Calculated properties

| formula | case | theory | remark | result |
|---|---|---|---|---|
| F-43m GaAs containing 8.1×10²⁰ cm⁻³ of Si_Ga defects (3.7% of Ga sites) | neutral dopants on a regular lattice, r2SCAN cell of the dopant-free crystal, SOC off | HSE06 on r²SCAN geometries | not checked against measurements | Fermi level relative to the conduction band minimum in the rigid-band model of the undoped host with the same number of electrons 0.765 eV; rigid-band density of states at the Fermi level of the undoped host at the same electron concentration 5.6e+21 per eV per cm³ |
| 4H-SiC (P63mc) doped with 3.8×10²⁰ cm⁻³ N (0.781% of the C sublattice) | ordered neutral h-site dopants, 4 Si neighbors, undoped-host lattice (r2SCAN), site sym. 3m, w/o SOC | LAK on r²SCAN geometries | not checked against measurements; another form is close in energy, and other methods may prefer it | electron Fermi energy (EF − Ec) with the donors replaced by host atoms and their electrons compensated by jellium 0.207 eV |
| Ge (Fd-3m) with As on 1.85% of the Ge sites (8.1×10²⁰ cm⁻³) | periodic array of neutral dopants, at the undoped r2SCAN lattice, no spin-orbit coupling, conduction band edge taken at L | DFT-r2SCAN | not checked against measurements; the sampled k-points may miss some valleys | electron Fermi energy (EF − Ec) with the donors replaced by host atoms and their electrons compensated by jellium 0.432 eV |
| Cl-substituted SnO2 (P42/mnm, O-site dopant fraction x = 3.12%, N_Cl = 1.7×10²¹ cm⁻³) | periodic doping, neutral dopants in a C2v configuration, cell held at the pristine r2SCAN size and shape, no spin-orbit interaction | DFT-r2SCAN | not checked against measurements; another form is close in energy, and other methods may prefer it | EF − EC 1.547 eV |
| P-4m2 Si3Ge containing P_Ge substitutional defects at 3.8×10²⁰ cm⁻³ (3.12% of all Ge sites) | ordered alloy, neutral dopants in a periodic supercell, undoped r2SCAN lattice parameters, without SOC | TASK on r²SCAN geometries | not checked against measurements; the sampled k-points may miss some valleys | electron Fermi energy (EF − Ec) with the donors replaced by host atoms and their electrons compensated by jellium 0.350 eV |
| bulk InAs (F-43m) in which Ge substitutes for 6.25% of the In (N_Ge = 1.1×10²¹ cm⁻³) | periodic doping, neutral charge state, lattice vectors held at pristine r2SCAN+rVV10 values, SOC off | LAK on r²SCAN geometries | not checked against measurements | Fermi level relative to the conduction band minimum in the rigid-band model of the undoped host with the same number of electrons 1.318 eV; rigid-band density of states at the Fermi level of the undoped host at the same electron concentration 5.4e+21 per eV per cm³ |
| heavily doped InGaZnO4 (R3m) in which 1.4×10²¹ germanium atoms per cm³ replace 11.1% of the gallium atoms | host crystal with unmixed Ga and Zn layers at its undoped r2SCAN lattice constants, regularly spaced neutral dopants, without spin-orbit effects | LAK on r²SCAN geometries | not checked against measurements | electron Fermi energy (EF − Ec) with the donors replaced by host atoms and their electrons compensated by jellium 1.312 eV |
| ZnO (hexagonal, P63mc) with 2.78% Lu occupancy on the Zn site (1.2×10²¹ cm⁻³) | neutral dopants on a regular lattice, r2SCAN cell of the dopant-free crystal, SOC off | HSE06 on r²SCAN geometries | not checked against measurements | EF − EC 1.197 eV |